First-principles data

SevenNet-0 (machine-learned potential) run on ZrMoCN (R3m, rhombohedral) finished: shear modulus (Hill average) = 48.29 GPa, Young's modulus (Hill average) = 134.8 GPa, elastic constant C11 = 275.7 GPa, elastic constant C12 = 196.9 GPa, elastic constant C13 = 174.9 GPa, elastic constant C33 = 298.5 GPa
MACE-MPA-0 (machine-learned potential) run on PdPt5GeSi5 (Pm, monoclinic) finished: shear modulus (Hill average) = 62.90 GPa, Young's modulus (Hill average) = 168.2 GPa
PET-OMAD-S (machine-learned potential) run on Ga3PAsSb (P3m1, trigonal) finished: shear modulus (Hill average) = 34.15 GPa, Young's modulus (Hill average) = 86.63 GPa, elastic constant C11 = 111.4 GPa, elastic constant C12 = 37.87 GPa, elastic constant C13 = 33.95 GPa, elastic constant C33 = 126.8 GPa
DFT-LDA run on hexagonal molybdenum ditelluride finished: shear modulus (Hill average) = 36.17 GPa, Young's modulus (Hill average) = 86.39 GPa, elastic constant C11 = 136.2 GPa, elastic constant C12 = 32.10 GPa, elastic constant C13 = 17.12 GPa
GFN1-xTB (tight binding) run on Ti (Fm-3m) finished: shear modulus (Hill average) = 63.19 GPa, Young's modulus (Hill average) = 166.9 GPa, elastic constant C11 = 226.2 GPa, elastic constant C12 = 119.4 GPa, elastic constant C44 = 70.69 GPa; vs measured: Ti (P63/mmc): shear modulus 44.8 GPa (99.0% Ti); Ti (alpha, P63/mmc): Young's modulus 105 GPa (polycrystal)
MACE-MPA-0 (machine-learned potential) run on LiCoAl2 (Fm-3m, cubic) finished: shear modulus (Hill average) = 70.64 GPa, Young's modulus (Hill average) = 173.0 GPa, elastic constant C11 = 165.1 GPa, elastic constant C12 = 74.52 GPa, elastic constant C44 = 95.15 GPa, Poisson's ratio (Hill average) = 0.225
PET-OMAD-S (machine-learned potential) run on PdAu2In3 (Cmmm, orthorhombic) (remark: doubtful: it relaxed to a cell whose proportions differ from the given one's by over 8%) finished: shear modulus (Hill average) = 20.11 GPa, Young's modulus (Hill average) = 55.17 GPa, Poisson's ratio (Hill average) = 0.372, longitudinal speed of sound in a polycrystal = 2.938 km/s, transverse speed of sound in a polycrystal = 1.327 km/s, elastic Debye temperature = 162.8 K
PET-OMAD-S (machine-learned potential) run on ZrTiN (Pmn21) finished: shear modulus (Hill average) = 119.6 GPa, Young's modulus (Hill average) = 294.0 GPa